DFT results

Y-doped polar orthorhombic (Pca2_1) Hf0.5Zr0.5O2 with Y on 6.25% of cation sites, compensating vacancies on 1.56% and uncompensated vacancies on 3.12% of the O sites, cell relaxed to zero stress, single Hf15Zr15Y2O61 SQS, all units switched together through Pbcm, oxygen penetrating the cation planes; PBEsol (remark: not checked against measurements); switching barrier 143.7 meV per formula unit; energy of the reversed state relative to the start, with the dopants left in place 15.4 meV per formula unit; spontaneous polarization (half the charge switched along c) 66.1 μC/cm²
Pca2₁ HfO2 with an uncompensated oxygen-vacancy concentration of 3.12% of the O sublattice, (111) film at -2% biaxial strain, Hf32O62 cell, uniform polarization reversal with oxygen crossing the cation planes, through Pbcm; LDA (remark: not checked against measurements); switching barrier 124.2 meV per formula unit; energy of the reversed state relative to the start, with the dopants left in place 0.0 meV per formula unit; spontaneous polarization (half the charge switched along c) 63.9 μC/cm²
ZrO2:Gd (Pca2₁, 6.25% cation-site substitution, 1.56% of O sites vacant for charge balance), cell relaxed to zero stress, single Zr30Gd2O63 SQS, all units switched together through Pbcm, oxygen penetrating the cation planes; r2SCAN (remark: not checked against measurements); switching barrier 155.9 meV per formula unit; energy of the reversed state relative to the start, with the dopants left in place 16.1 meV per formula unit; spontaneous polarization (half the charge switched along c) 68.6 μC/cm²
o-HfO2:Zr (Pca2₁, 25% of cations) with the dopants filling successive neighbouring cation planes stacked along [100], uniform P → −P switching, polar ↔ spacer layer conversion, unstressed Hf24Zr8O64 cell; PBEsol (remark: not checked against measurements; another path to the same state is lower); switching barrier 93.6 meV per formula unit
polar orthorhombic (Pca21) HfO2 with Ta on 6.25% of the cation sites and N on 3.12% of the anion sites, stress-free, one quasi-random Hf30Ta2O62N2 cell, uniform polarization reversal through the tetragonal structure; PBEsol (remark: not checked against measurements; the tetragonal structure is distorted); switching barrier 78.5 meV per formula unit; energy of the reversed state relative to the start, with the dopants left in place -1.2 meV per formula unit; spontaneous polarization (half the charge switched along c) 54.2 μC/cm²
polar orthorhombic Hf0.25Zr0.75O2 with Ce substituting for 3.12% of the cations, zero stress, single Zr24Hf7CeO64 SQS, homogeneous polarization switching via the tetragonal phase; HSE06 on r2SCAN+rVV10 geometries (remark: not checked against measurements); switching barrier 43.4 meV per formula unit
wurtzite-phase GaN, (0001) film, -3% biaxial strain, lowest-barrier unconstrained switching path found, 48 f.u.; r2SCAN+rVV10 (remark: not checked against measurements); switching barrier 148.2 meV per formula unit
polar orthorhombic Hf0.5Zr0.5O2 with Ce substituting for 6.25% of the cations, film orientation (001), -3% biaxial strain, single quasi-random Hf15Zr15Ce2O64 supercell, lowest unconstrained path located for switching 32 formula units; LDA (remark: not checked against measurements; the path passes a structure below both polar states); switching barrier 31.5 meV per formula unit
wurtzite-structure AlN with 41.7% of its cation sites occupied by Y, cell relaxed to zero stress, single Al28Y20N48 SQS, all units switched together via the layered hexagonal phase; PBEsol (remark: not checked against measurements); switching barrier 124.2 meV per formula unit; energy of the reversed state relative to the start, with the dopants left in place -8.7 meV per formula unit
polar orthorhombic (Pca21) ZrO2, (111) film at -2% biaxial strain, uniform polarization reversal with the polar and spacer layers swapping roles; r2SCAN+rVV10 (remark: not checked against measurements); switching barrier 33.9 meV per formula unit; spontaneous polarization (half the charge switched along c) 58.1 μC/cm²; spontaneous polarization (normal to the film) 34.7 μC/cm²
wurtzite-structure GaN with 8.33% of its cation sites occupied by Lu, film orientation (0001), -2% biaxial strain, single quasi-random Ga44Lu4N48 supercell, lowest unconstrained path located for switching 48 formula units; r2SCAN (remark: not checked against measurements); switching barrier 109.2 meV per formula unit
ZrO2:Sc (Pca2₁, 6.25% cation-site substitution, 1.56% of O sites vacant for charge balance), film orientation (111), -1% biaxial strain, single quasi-random Zr30Sc2O63 supercell, lowest unconstrained path located for switching 32 formula units; r2SCAN+rVV10 (remark: not checked against measurements; its saddle is one of uniform reversal); switching barrier 24.9 meV per formula unit